Computed values

- YNb₂Ge₂ in I4/mmm: PET-OMat-S (machine-learned potential) lowest optical-branch frequency at the BZ center (negative for an imaginary mode) 133.3 cm⁻¹
- LiRuBi₂O₆ in R3: HISS (remark: not the ground state) magnetic moment 0.30 μ_B/atom
- Nb₃Au₂ in I4/mmm: r²SCAN intrinsic resistivity at 300 K 29.5 μΩ·cm
- ordered MoTe₀.₅Se₁.₅ in C2/m: MACE-MPA-0+D3(BJ) (machine-learned potential) atomic volume 21.5 Å3/atom
- SrIrZn in P6̄m2: HSE B_0 68 GPa
- LuAsS₂ in Cm: HISS calculated minimum direct band gap 2.206 eV
- ErMo₅ in P4/mmm: GGA-PBEsol formation enthalpy 0.14 eV per atom
- HfTiRuPtSb₂ in Cc: GGA-PBEsol lowest optical-branch frequency at the BZ center (negative for an imaginary mode) 93.45 cm⁻¹
- hexagonal zinc metatitanate, +1.5% axial strain in the [0001] direction: r²SCAN+D3(BJ)-ATM (remark: without LO-TO splitting) ω_max(Γ) 707 cm⁻¹
- AuPSeS in P1: HSE12 harmonic mean of the directional hole effective masses 0.634 m_e
- Ta2V3 in Fmmm, at 12 GPa: HSE calculated electronic band gap 0.00 eV
- Sc₂Sn in I4/mmm: LDA DOS near E_F (about ±0.2 eV) 1.792 states/eV per atom, mean Fermi velocity ⟨v_F⟩ 2.124 10⁵ m/s
- TiGe in P6₃/mmc: MS2 DOS near E_F (about ±0.2 eV) 0.404 states/eV per atom, mean Fermi velocity ⟨v_F⟩ 3.894 10⁵ m/s
- 4H-zinc sulfide, -1% axial strain in the [112̄0] direction: LDA calculated minimum direct band gap 1.901 eV [experiment: unstrained ZnS (4H, P63mc): band gap 3.85 eV]
- bismuth indate (BiInO₃) in R3c: DD-RSH-CAM calculated minimum direct band gap 5.027 eV
- WNi₄ in I4/mmm: MACE-MPA-0 (machine-learned potential) (remark: without LO-TO splitting) ω_max(Γ) 247 cm⁻¹
- Ga₂SeTeS in Cc: BEEF-vdW conduction-band effective mass 0.16 m_e
- NiCu₃ in Pmmm: EAM (force field) atomic volume 11.6 Å3/atom
- K₂AcSbSe₄ in P2/m: GGA-PBEsol lowest optical-branch frequency at the BZ center (negative for an imaginary mode) -35.81 cm⁻¹, mean clamped-ion dielectric constant 7.162, mean long-wavelength refractive index 2.676
- CdIn₂SnO₆ in R3, +1.5% axial strain in the [11̄00] direction: SevenNet-0 (machine-learned potential) E(ε) − E(0) 1.318 meV per atom, σ (uniaxial, tension positive) 2.095 GPa
- cubic perovskite barium zirconate, -1% axial strain in the [001] direction: r²SCAN density ρ 6.212 g/cm³, average nearest-neighbor distance 2.268 angstrom, shortest O–X distance (X in the first shell) 2.082 angstrom, distance from O to its farthest first-shell neighbor 2.107 angstrom, mean strain normal to the load axis 0.215 % [experiment: unstrained BaZrO3 (cubic, Pm-3m): density 6.26 g/cm³ (theoretical (X-ray) density)]
- Ge2SeS in Cm: mBJ (remark: doubtful) conduction-band effective mass 0.34 m_e
- ordered ZnS₀.₂Te₀.₈ in Imm2: GGA-PBEsol (remark: doubtful) mean clamped-ion dielectric constant 8.671, mean long-wavelength refractive index 2.945
- PbInFeF6 in P3m1: PBE0 calculated electronic band gap 2.91 eV